Simulation summary

According to HSEsol, Ba2CeSnO6 [P4/mmm] has a computed band-gap energy of 4.3 eV.